Simulation summary

1. D022 Pd3Ta, biaxial ε∥ = +0.5%, (110) plane: BLYP electronic density of states near the Fermi level (within about 0.2 eV) 0.397 states/eV per atom, Fermi velocity averaged over the Fermi surface 5.097 10⁵ m/s
2. ordered Mg0.5Zn0.5LaGe in Immm: r2SCAN electronic density of states near the Fermi level (within about 0.2 eV) 0.470 states/eV per atom, Voigt–Reuss–Hill shear modulus 39.25 GPa, modulus of elasticity (Hill average) 96.50 GPa, Poisson's ratio (Voigt–Reuss–Hill average) 0.229, isotropic aggregate VP 4.368 km s⁻¹, transverse sound velocity vt of the polycrystalline aggregate 2.588 km s⁻¹
3. GaPdCr6 in Pm-3: MACE-MPA-0 (machine-learned potential) enthalpy of formation 0.1 eV atom⁻¹
4. BaAl2ZrO6 in P21/c, at 10 GPa: PBEsol theoretical bandgap energy 3.9 eV
5. Cr2Mo2C3 in C2/m, uniaxial strain ∥ [010]: -0.75%: r2SCAN distance from carbon to the furthest atom in its first coordination sphere 2.180 Å, avg. transverse strain εT 0.173 %
6. MgAuCl3 in R-3: PET-OMAD-S (machine-learned potential) atomic volume 24 Å^3/atom
7. FeSi-type chromium monogermanide: TASK electronic density of states near the Fermi level (within about 0.2 eV) 0.535 states/eV per atom, spin polarization P close to the Fermi level -41.75 %, maximum local spin moment 2.202 Bohr magnetons
8. Pb4BeS3Se2 in I4/mmm: PBEsol lowest zone-centre optic mode frequency (negative when imaginary) -310.4 cm⁻¹